Relaxed structures from a DFT study of ScN (Fm-3m); in tension along [111]

They can include metastable forms, forms that only their symmetry keeps from distorting, and reference structures, such as a clean host or a free molecule. Many lattices were held, and may come from another functional.

The crystal (ScN), relaxed in r2SCAN with its tensile strain held at 1% and its other strains free:
{"group": "R-3m", "cell": {"a": 3.175, "c": 7.867}, "sites": [["N", "3b", 0, 0, 0.5], ["Sc", "3a", 0, 0, 0]]}

The crystal (ScN), relaxed in r2SCAN with its tensile strain held at 2.5% and its other strains free:
{"group": "R-3m", "cell": {"a": 3.168, "c": 7.984}, "sites": [["N", "3b", 0, 0, 0.5], ["Sc", "3a", 0, 0, 0]]}

The crystal (ScN), relaxed in r2SCAN with its tensile strain held at 5% and its other strains free:
{"group": "R-3m", "cell": {"a": 3.158, "c": 8.179}, "sites": [["N", "3b", 0, 0, 0.5], ["Sc", "3a", 0, 0, 0]]}

The crystal (ScN), relaxed in r2SCAN with its tensile strain held at 7.5% and its other strains free:
{"group": "R-3m", "cell": {"a": 3.151, "c": 8.374}, "sites": [["N", "3b", 0, 0, 0.5], ["Sc", "3a", 0, 0, 0]]}

The crystal (ScN), relaxed in r2SCAN with its tensile strain held at 10% and its other strains free:
{"group": "R-3m", "cell": {"a": 3.146, "c": 8.568}, "sites": [["N", "3b", 0, 0, 0.5], ["Sc", "3a", 0, 0, 0]]}

The crystal (ScN), relaxed in r2SCAN with its tensile strain held at 12.5% and its other strains free:
{"group": "R-3m", "cell": {"a": 3.142, "c": 8.763}, "sites": [["N", "3b", 0, 0, 0.5], ["Sc", "3a", 0, 0, 0]]}

The crystal (ScN), relaxed in r2SCAN with its tensile strain held at 15% and its other strains free:
{"group": "R-3m", "cell": {"a": 3.138, "c": 8.958}, "sites": [["N", "3b", 0, 0, 0.5], ["Sc", "3a", 0, 0, 0]]}

The crystal (ScN), relaxed in r2SCAN with its tensile strain held at 17.5% and its other strains free:
{"group": "R-3m", "cell": {"a": 3.138, "c": 9.153}, "sites": [["N", "3b", 0, 0, 0.5], ["Sc", "3a", 0, 0, 0]]}

The crystal (ScN), relaxed in r2SCAN with its tensile strain held at 20% and its other strains free:
{"group": "R-3m", "cell": {"a": 3.14, "c": 9.347}, "sites": [["N", "3b", 0, 0, 0.5], ["Sc", "3a", 0, 0, 0]]}

The crystal (ScN), relaxed in r2SCAN with its tensile strain held at 22.5% and its other strains free:
{"group": "R-3m", "cell": {"a": 3.142, "c": 9.542}, "sites": [["N", "3b", 0, 0, 0.5], ["Sc", "3a", 0, 0, 0]]}

The crystal (ScN), relaxed in r2SCAN with its tensile strain held at 25% and its other strains free:
{"group": "R-3m", "cell": {"a": 3.146, "c": 9.737}, "sites": [["N", "3b", 0, 0, 0.5], ["Sc", "3a", 0, 0, 0]]}

The crystal (ScN), relaxed in r2SCAN with its tensile strain held at 27.5% and its other strains free:
{"group": "R-3m", "cell": {"a": 3.154, "c": 9.932}, "sites": [["N", "3b", 0, 0, 0.5], ["Sc", "3a", 0, 0, 0]]}

The crystal (ScN), relaxed in r2SCAN with its tensile strain held at 30% and its other strains free:
{"group": "R-3m", "cell": {"a": 3.161, "c": 10.126}, "sites": [["N", "3b", 0, 0, 0.5], ["Sc", "3a", 0, 0, 0]]}

The crystal (ScN), relaxed in r2SCAN with its tensile strain held at 32.5% and its other strains free:
{"group": "R-3m", "cell": {"a": 3.166, "c": 10.321}, "sites": [["N", "3b", 0, 0, 0.5], ["Sc", "3a", 0, 0, 0]]}

The crystal (ScN), relaxed in r2SCAN with its tensile strain held at 35% and its other strains free:
{"group": "R-3m", "cell": {"a": 3.17, "c": 10.516}, "sites": [["N", "3b", 0, 0, 0.5], ["Sc", "3a", 0, 0, 0]]}

The crystal (ScN), relaxed in r2SCAN with its tensile strain held at 40% and its other strains free:
{"group": "R-3m", "cell": {"a": 3.178, "c": 10.905}, "sites": [["N", "3b", 0, 0, 0.5], ["Sc", "3a", 0, 0, 0]]}

The crystal (ScN), relaxed in r2SCAN with its tensile strain held at 42.5% and its other strains free:
{"group": "R-3m", "cell": {"a": 3.182, "c": 11.1}, "sites": [["N", "3b", 0, 0, 0.5], ["Sc", "3a", 0, 0, 0]]}

The crystal (ScN), relaxed in r2SCAN with its tensile strain held at 45% and its other strains free:
{"group": "R-3m", "cell": {"a": 3.178, "c": 11.295}, "sites": [["N", "3b", 0, 0, 0.5], ["Sc", "3a", 0, 0, 0]]}

The crystal (ScN), relaxed in r2SCAN with its tensile strain held at 37.5% and its other strains free:
{"group": "R-3m", "cell": {"a": 3.173, "c": 10.711}, "sites": [["N", "3b", 0, 0, 0.5], ["Sc", "3a", 0, 0, 0]]}

The crystal (ScN), relaxed in PBEsol with its tensile strain held at 1% and its other strains free:
{"group": "R-3m", "cell": {"a": 3.153, "c": 7.814}, "sites": [["N", "3b", 0, 0, 0.5], ["Sc", "3a", 0, 0, 0]]}

The crystal (ScN), relaxed in PBEsol with its tensile strain held at 2.5% and its other strains free:
{"group": "R-3m", "cell": {"a": 3.145, "c": 7.93}, "sites": [["N", "3b", 0, 0, 0.5], ["Sc", "3a", 0, 0, 0]]}

The crystal (ScN), relaxed in PBEsol with its tensile strain held at 5% and its other strains free:
{"group": "R-3m", "cell": {"a": 3.134, "c": 8.123}, "sites": [["N", "3b", 0, 0, 0.5], ["Sc", "3a", 0, 0, 0]]}

The crystal (ScN), relaxed in PBEsol with its tensile strain held at 7.5% and its other strains free:
{"group": "R-3m", "cell": {"a": 3.126, "c": 8.317}, "sites": [["N", "3b", 0, 0, 0.5], ["Sc", "3a", 0, 0, 0]]}

The crystal (ScN), relaxed in PBEsol with its tensile strain held at 10% and its other strains free:
{"group": "R-3m", "cell": {"a": 3.119, "c": 8.51}, "sites": [["N", "3b", 0, 0, 0.5], ["Sc", "3a", 0, 0, 0]]}

The crystal (ScN), relaxed in PBEsol with its tensile strain held at 12.5% and its other strains free:
{"group": "R-3m", "cell": {"a": 3.113, "c": 8.703}, "sites": [["N", "3b", 0, 0, 0.5], ["Sc", "3a", 0, 0, 0]]}

The crystal (ScN), relaxed in PBEsol with its tensile strain held at 15% and its other strains free:
{"group": "R-3m", "cell": {"a": 3.11, "c": 8.897}, "sites": [["N", "3b", 0, 0, 0.5], ["Sc", "3a", 0, 0, 0]]}

The crystal (ScN), relaxed in PBEsol with its tensile strain held at 17.5% and its other strains free:
{"group": "R-3m", "cell": {"a": 3.107, "c": 9.09}, "sites": [["N", "3b", 0, 0, 0.5], ["Sc", "3a", 0, 0, 0]]}

The crystal (ScN), relaxed in PBEsol with its tensile strain held at 20% and its other strains free:
{"group": "R-3m", "cell": {"a": 3.107, "c": 9.284}, "sites": [["N", "3b", 0, 0, 0.5], ["Sc", "3a", 0, 0, 0]]}

The crystal (ScN), relaxed in PBEsol with its tensile strain held at 22.5% and its other strains free:
{"group": "R-3m", "cell": {"a": 3.109, "c": 9.477}, "sites": [["N", "3b", 0, 0, 0.5], ["Sc", "3a", 0, 0, 0]]}

The crystal (ScN), relaxed in PBEsol with its tensile strain held at 25% and its other strains free:
{"group": "R-3m", "cell": {"a": 3.112, "c": 9.67}, "sites": [["N", "3b", 0, 0, 0.5], ["Sc", "3a", 0, 0, 0]]}

The crystal (ScN), relaxed in PBEsol with its tensile strain held at 27.5% and its other strains free:
{"group": "R-3m", "cell": {"a": 3.115, "c": 9.864}, "sites": [["N", "3b", 0, 0, 0.5], ["Sc", "3a", 0, 0, 0]]}

The crystal (ScN), relaxed in PBEsol with its tensile strain held at 30% and its other strains free:
{"group": "R-3m", "cell": {"a": 3.117, "c": 10.057}, "sites": [["N", "3b", 0, 0, 0.5], ["Sc", "3a", 0, 0, 0]]}

The crystal (ScN), relaxed in PBEsol with its tensile strain held at 32.5% and its other strains free:
{"group": "R-3m", "cell": {"a": 3.121, "c": 10.251}, "sites": [["N", "3b", 0, 0, 0.5], ["Sc", "3a", 0, 0, 0]]}

The crystal (ScN), relaxed in PBEsol with its tensile strain held at 35% and its other strains free:
{"group": "R-3m", "cell": {"a": 3.12, "c": 10.444}, "sites": [["N", "3b", 0, 0, 0.5], ["Sc", "3a", 0, 0, 0]]}

The crystal (ScN), relaxed in PBEsol with its tensile strain held at 40% and its other strains free:
{"group": "R-3m", "cell": {"a": 3.121, "c": 10.831}, "sites": [["N", "3b", 0, 0, 0.5], ["Sc", "3a", 0, 0, 0]]}

The crystal (ScN), relaxed in PBEsol with its tensile strain held at 42.5% and its other strains free:
{"group": "R-3m", "cell": {"a": 3.112, "c": 11.024}, "sites": [["N", "3b", 0, 0, 0.5], ["Sc", "3a", 0, 0, 0]]}

The crystal (ScN), relaxed in PBEsol with its tensile strain held at 45% and its other strains free:
{"group": "R-3m", "cell": {"a": 3.104, "c": 11.218}, "sites": [["N", "3b", 0, 0, 0.5], ["Sc", "3a", 0, 0, 0]]}

The crystal (ScN), relaxed in PBEsol with its tensile strain held at 47.5% and its other strains free:
{"group": "R-3m", "cell": {"a": 3.101, "c": 11.411}, "sites": [["N", "3b", 0, 0, 0.5], ["Sc", "3a", 0, 0, 0]]}

The crystal (ScN), relaxed in PBEsol with its tensile strain held at 37.5% and its other strains free:
{"group": "R-3m", "cell": {"a": 3.119, "c": 10.637}, "sites": [["N", "3b", 0, 0, 0.5], ["Sc", "3a", 0, 0, 0]]}

The crystal (ScN), relaxed in RPBE with its tensile strain held at 1% and its other strains free:
{"group": "R-3m", "cell": {"a": 3.208, "c": 7.95}, "sites": [["N", "3b", 0, 0, 0.5], ["Sc", "3a", 0, 0, 0]]}

The crystal (ScN), relaxed in RPBE with its tensile strain held at 2.5% and its other strains free:
{"group": "R-3m", "cell": {"a": 3.202, "c": 8.068}, "sites": [["N", "3b", 0, 0, 0.5], ["Sc", "3a", 0, 0, 0]]}

The crystal (ScN), relaxed in RPBE with its tensile strain held at 5% and its other strains free:
{"group": "R-3m", "cell": {"a": 3.193, "c": 8.264}, "sites": [["N", "3b", 0, 0, 0.5], ["Sc", "3a", 0, 0, 0]]}

The crystal (ScN), relaxed in RPBE with its tensile strain held at 7.5% and its other strains free:
{"group": "R-3m", "cell": {"a": 3.186, "c": 8.461}, "sites": [["N", "3b", 0, 0, 0.5], ["Sc", "3a", 0, 0, 0]]}

The crystal (ScN), relaxed in RPBE with its tensile strain held at 10% and its other strains free:
{"group": "R-3m", "cell": {"a": 3.181, "c": 8.658}, "sites": [["N", "3b", 0, 0, 0.5], ["Sc", "3a", 0, 0, 0]]}

The crystal (ScN), relaxed in RPBE with its tensile strain held at 12.5% and its other strains free:
{"group": "R-3m", "cell": {"a": 3.179, "c": 8.855}, "sites": [["N", "3b", 0, 0, 0.5], ["Sc", "3a", 0, 0, 0]]}

The crystal (ScN), relaxed in RPBE with its tensile strain held at 15% and its other strains free:
{"group": "R-3m", "cell": {"a": 3.175, "c": 9.052}, "sites": [["N", "3b", 0, 0, 0.5], ["Sc", "3a", 0, 0, 0]]}

The crystal (ScN), relaxed in RPBE with its tensile strain held at 17.5% and its other strains free:
{"group": "R-3m", "cell": {"a": 3.175, "c": 9.248}, "sites": [["N", "3b", 0, 0, 0.5], ["Sc", "3a", 0, 0, 0]]}

The crystal (ScN), relaxed in RPBE with its tensile strain held at 20% and its other strains free:
{"group": "R-3m", "cell": {"a": 3.177, "c": 9.445}, "sites": [["N", "3b", 0, 0, 0.5], ["Sc", "3a", 0, 0, 0]]}

The crystal (ScN), relaxed in RPBE with its tensile strain held at 22.5% and its other strains free:
{"group": "R-3m", "cell": {"a": 3.181, "c": 9.642}, "sites": [["N", "3b", 0, 0, 0.5], ["Sc", "3a", 0, 0, 0]]}

The crystal (ScN), relaxed in RPBE with its tensile strain held at 25% and its other strains free:
{"group": "R-3m", "cell": {"a": 3.188, "c": 9.839}, "sites": [["N", "3b", 0, 0, 0.5], ["Sc", "3a", 0, 0, 0]]}

The crystal (ScN), relaxed in RPBE with its tensile strain held at 27.5% and its other strains free:
{"group": "R-3m", "cell": {"a": 3.195, "c": 10.035}, "sites": [["N", "3b", 0, 0, 0.5], ["Sc", "3a", 0, 0, 0]]}

The crystal (ScN), relaxed in RPBE with its tensile strain held at 30% and its other strains free:
{"group": "R-3m", "cell": {"a": 3.2, "c": 10.232}, "sites": [["N", "3b", 0, 0, 0.5], ["Sc", "3a", 0, 0, 0]]}

The crystal (ScN), relaxed in RPBE with its tensile strain held at 32.5% and its other strains free:
{"group": "R-3m", "cell": {"a": 3.204, "c": 10.429}, "sites": [["N", "3b", 0, 0, 0.5], ["Sc", "3a", 0, 0, 0]]}

The crystal (ScN), relaxed in RPBE with its tensile strain held at 35% and its other strains free:
{"group": "R-3m", "cell": {"a": 3.205, "c": 10.626}, "sites": [["N", "3b", 0, 0, 0.5], ["Sc", "3a", 0, 0, 0]]}

The crystal (ScN), relaxed in RPBE with its tensile strain held at 40% and its other strains free:
{"group": "R-3m", "cell": {"a": 3.217, "c": 11.019}, "sites": [["N", "3b", 0, 0, 0.5], ["Sc", "3a", 0, 0, 0]]}

The crystal (ScN), relaxed in RPBE with its tensile strain held at 42.5% and its other strains free:
{"group": "R-3m", "cell": {"a": 3.213, "c": 11.216}, "sites": [["N", "3b", 0, 0, 0.5], ["Sc", "3a", 0, 0, 0]]}

The crystal (ScN), relaxed in RPBE with its tensile strain held at 37.5% and its other strains free:
{"group": "R-3m", "cell": {"a": 3.211, "c": 10.823}, "sites": [["N", "3b", 0, 0, 0.5], ["Sc", "3a", 0, 0, 0]]}
